Calculated properties

[PBEsol] HfSn2SiO8 (space group Cmmm), (001)-plane biaxial strain: +3%, cell clamped out of plane: average nearest-neighbor distance = 1.949 angstrom, minimum distance from Sn to its nearest neighbors = 2.072 angstrom, longest Sn–neighbour distance in the first coordination sphere = 2.154 angstrom
[PBEsol] Li3Ni3TeO8 (space group R-3m), (0001)-plane biaxial strain: -2.4%, cell clamped out of plane: average nearest-neighbor distance = 1.971 angstrom, minimum distance from Ni to its nearest neighbors = 1.951 angstrom, longest Ni–neighbour distance in the first coordination sphere = 2.043 angstrom
[PBEsol] TiTa2NbC4 (space group Cm), (010)-plane biaxial strain: +3%, cell clamped out of plane: average nearest-neighbor distance = 2.231 angstrom, minimum distance from Ti to its nearest neighbors = 2.223 angstrom, longest Ti–neighbour distance in the first coordination sphere = 2.261 angstrom
[PBE] C15 NbCo2 (space group Fd-3m), (001)-plane biaxial strain: +3%, cell clamped out of plane: average nearest-neighbor distance = 2.541 angstrom, minimum distance from Nb to its nearest neighbors = 2.801 angstrom, longest Nb–neighbour distance in the first coordination sphere = 2.968 angstrom
[PBEsol] LiBiO2 (space group I41/amd), on the lattice of LiLuO2: average nearest-neighbor distance = 2.167 angstrom, mean bond length between the Bi site and its 6 nearest neighbours = 2.345 angstrom
[PBEsol] Mo2RuCu (space group P4mm), on the lattice of Ti2RuCu: average nearest-neighbor distance = 2.615 angstrom, mean bond length between the Mo site and its 14 nearest neighbours = 2.827 angstrom
[r2SCAN] WSeTe, two-dimensional (2D) nanosheet: average nearest-neighbor distance = 2.607 angstrom, vertical height h between the lowest and highest atoms = 3.461 angstrom, lattice constant a = 3.436 angstrom, mean bond length between the W site and its 6 nearest neighbours = 2.634 angstrom
[PBE] HgSiNP (space group P3m1), ε = +1.5% along [11-20], all other strain components zero: average nearest-neighbor distance = 2.007 angstrom, minimum distance from N to its nearest neighbors = 1.679 angstrom, longest N–neighbour distance in the first coordination sphere = 1.679 angstrom
[r2SCAN] Al3B5As8 (space group Cm), (010)-plane biaxial strain: +2%, cell clamped out of plane: average nearest-neighbor distance = 2.096 angstrom, minimum distance from Al to its nearest neighbors = 2.201 angstrom, longest Al–neighbour distance in the first coordination sphere = 2.538 angstrom
[rev-vdW-DF2] SnPtTe4 (space group P2/m), (010)-plane biaxial strain: -3%, cell clamped out of plane: average nearest-neighbor distance = 2.758 angstrom, minimum distance from Sn to its nearest neighbors = 2.904 angstrom, longest Sn–neighbour distance in the first coordination sphere = 2.978 angstrom
[PBE] CaMnBi2 (space group P4/nmm), strained +1.5% in shear between [110] and [001] (remark: not the ground state): average nearest-neighbor distance = 3.056 angstrom, minimum distance from Mn to its nearest neighbors = 2.815 angstrom, longest Mn–neighbour distance in the first coordination sphere = 2.815 angstrom
[PBEsol] Mn2Co3Ni3 (space group Pmm2), strained +2.25% in shear between [100] and [001]: average nearest-neighbor distance = 2.414 angstrom, minimum distance from Ni to its nearest neighbors = 2.421 angstrom, longest Ni–neighbour distance in the first coordination sphere = 2.492 angstrom
[PBE+D3(BJ)] Sn3S4Se2 (space group P-3m1), (0001)-plane biaxial strain: +1.5%, cell clamped out of plane: average nearest-neighbor distance = 2.637 angstrom, minimum distance from S to its nearest neighbors = 2.614 angstrom, longest S–neighbour distance in the first coordination sphere = 2.618 angstrom
[PBE] SbTe4 (space group P4/mcc), -2.25% biaxial strain in the (001) plane, other dimensions held: average nearest-neighbor distance = 2.954 angstrom, minimum distance from Te to its nearest neighbors = 2.888 angstrom, longest Te–neighbour distance in the first coordination sphere = 2.888 angstrom
[PBE] ordered CuIn0.5Ga0.5S2 (space group I-4), (001)-plane biaxial strain: -1.5%, cell clamped out of plane: average nearest-neighbor distance = 2.321 angstrom, minimum distance from Cu to its nearest neighbors = 2.293 angstrom, longest Cu–neighbour distance in the first coordination sphere = 2.306 angstrom
[PBEsol] Mo2ZrSe6, two-dimensional (2D) nanosheet, fixed Hf2ZrSe6 cell: average nearest-neighbor distance = 2.599 angstrom, vertical height h between the lowest and highest atoms = 3.449 angstrom, mean bond length between the Mo site and its 6 nearest neighbours = 2.621 angstrom
[r2SCAN] Cd2ZnSe3 (space group I-4m2), (001)-plane biaxial strain: +3%, cell clamped out of plane: average nearest-neighbor distance = 2.616 angstrom, minimum distance from Se to its nearest neighbors = 2.540 angstrom, longest Se–neighbour distance in the first coordination sphere = 2.696 angstrom
[PBE+D3(BJ)] BiSb3Te6 (space group Cm), +3% biaxial strain in the (100) plane, other dimensions held: average nearest-neighbor distance = 2.914 angstrom, minimum distance from Sb to its nearest neighbors = 2.871 angstrom, longest Sb–neighbour distance in the first coordination sphere = 3.378 angstrom
[PBEsol] Ga3PAsSb (space group P3m1), fixed In3PAsSb cell: average nearest-neighbor distance = 2.604 angstrom, mean bond length between the Ga site and its 4 nearest neighbours = 2.672 angstrom
[PBE] ordered In0.4Al0.6Bi (space group Cm), fixed In2Al3Sb5 cell: average nearest-neighbor distance = 2.725 angstrom, mean bond length between the Bi site and its 4 nearest neighbours = 2.761 angstrom
[PBE] InAlAsSb (space group Pmm2), on the lattice of InGaAsSb: average nearest-neighbor distance = 2.623 angstrom, mean bond length between the Al site and its 4 nearest neighbours = 2.620 angstrom
[r2SCAN] γ-Ca2SiO4, (001)-plane biaxial strain: -4.5%, cell clamped out of plane: average nearest-neighbor distance = 1.799 angstrom, minimum distance from Si to its nearest neighbors = 1.612 angstrom, longest Si–neighbour distance in the first coordination sphere = 1.640 angstrom
[PBE] ZrGeH3 (space group Cmcm), on the lattice of ZrPbH3: average nearest-neighbor distance = 1.980 angstrom, mean bond length between the Ge site and its 2 nearest neighbours = 1.955 angstrom
[r2SCAN] Al3As2Sb (space group P3m1), on the lattice of Ga3As2Sb: average nearest-neighbor distance = 2.491 angstrom, mean bond length between the Al site and its 4 nearest neighbours = 2.527 angstrom